Calculations on the (10-11) Bi2BaLi4 surface (space group R-3m, #166) (12.4 Å slab) with r²SCAN yield an E_surf of 0.43 J/m².
With GGA-PBEsol, we obtain for the (101) Zn3Zr2Sc surface (space group P4/mmm, #123) (12.4 Å slab) an E_surf of 1.89 J/m².
With r2SCAN+rVV10+SOC, we obtain for the (100) surface of IrBiS (space group Pca21) (12.3 Å film) (remark: doubtful: it includes the strain energy of another functional's geometry) an E_surf of 1.23 J/m².
With optB88-vdW, we obtain for the (100) Zn2Ag2Sr surface (space group P4/nmm, #129) (8.9 Å slab) (remark: doubtful: it includes the strain energy of another functional's geometry) an E_surf of 0.82 J/m².